compound & space group & system & functional & remark & result \\
\hline
Cs$_2$ZnMgI$_2$Br$_4$ & I4/mmm & - & HSE06 hybrid DFT & doubtful: it includes the strain energy of another functional's geometry & formation energy -1.46 eV atom⁻¹ \\
Sc$_2$SbSe & R3m & same cell size and shape as Sc$_2$SbTe & DFT-LDA & - & DOS near E$_F$ (about ±0.2 eV) 0.707 states/eV per atom; mean magnitude of the group velocity on the Fermi surface 2.700 10⁵ m/s \\
ZrNbSn2Sb2 & P4mm & - & r2SCAN meta-GGA & without LO-TO splitting & highest optical phonon frequency at Γ 218 1/cm \\
BaBSe$_3$ & P1 & same cell size and shape as BaBS$_3$ & GGA-PBEsol & doubtful & average high-frequency dielectric constant 7.453; orientationally averaged refractive index in the long-wavelength limit 2.730 \\
BaPdBi$_2$ & Cmcm & - & HSE06 hybrid DFT & - & lowest zone-center optical phonon frequency (negative if imaginary) 24.33 1/cm \\
MAX-phase V$_2$CGe & - & - & r2SCAN meta-GGA & - & cell volume per atom 11.7 Å3/atom \\
MnCo$_2$Sn$_4$ & R-3m & - & PBEsol+DMFT & - & largest long-lived d-shell local moment in the paramagnetic state 1.652 μB; instantaneous d-shell moment (maximum over sites) 2.473 μB; QP mass enhancement 2.096 \\
In5P2As2Sb & R3m & - & PET-MAD-S 1.6 (machine-learned potential) & - & bulk modulus B$_0$ 56 GPa \\